DFT results

When monoclinic Li6Mn2O5 [C2, monoclinic] (transition: Néel) is calculated with r²SCAN linear response, the mean-field T_N from linear-response exchange constants is 902 K, the linear-response Curie–Weiss temperature ΘCW is -924 K, the magnon bandwidth from linear-response theory is 98 meV and the magnon velocity from linear response is 31.5 km/s.